monolayer WSSe stacked on monolayer ZnPS3
functional: r2SCAN+rVV10
binding energy: 15.9 meV/Å²
spacing: 3.55 Å
interface dipole: 0.0470 eV

orthorhombic TiHf2N2(130) (space group Immm)
functional: r2SCAN
work function: 2.97 eV

ZnAl2Te4(100) covered by Ag(100)
functional: r2SCAN+rVV10 with HSE06 band edges
remark: this method failed a lab check: a barrier's change between two metals on one substrate
electron barrier: 1.07 eV
hole barrier: 1.13 eV

Sc5MoN6 (space group C2/m)
functional: r2SCAN
density: 5.06 g/cm³
energy above competing phases: 3 meV/atom
cohesive energy: 6.44 eV/atom
states at Fermi level: 0.12 per eV per atom

Na2S(110)/Si(110) stack, lattice match 3
functional: r2SCAN+rVV10
work of separation: 1.10 J/m²
shortest distance across: 2.23 Å
interface dipole: -1.92 eV

Cu3VS4(110)/Bi2Sn2O7(110) stack
functional: r2SCAN+rVV10
work of separation: 0.687 J/m²
shortest distance across: 1.91 Å
interface dipole: 0.436 eV

Si(111)–Sc3Si5 interface
functional: r2SCAN
interface energy: 0.625 J/m²

LiCl(100) on tetragonal GeO2(100)
functional: r2SCAN+rVV10 with HSE06 band edges
valence offset (film less substrate): 1.80 eV
conduction offset (film less substrate): 5.95 eV

Ti2Se(010)/NiSb2(010) stack
functional: r2SCAN+rVV10
work of separation: 1.86 J/m²
shortest distance across: 2.56 Å
contact potential: -0.964 eV

Ru(0001)/La2O3(0001)
functional: r2SCAN+rVV10
spacing: 1.77 Å

Rb2S(111)/Ge2Sb2Te5(0001) stack
functional: r2SCAN+rVV10
work of separation: 0.216 J/m²
shortest distance across: 3.55 Å
interface dipole: -1.25 eV

VP(10-10)/SrAu2O4(101) stack
functional: r2SCAN+rVV10
remark: this method failed a lab check: work of separation
work of separation: 2.41 J/m²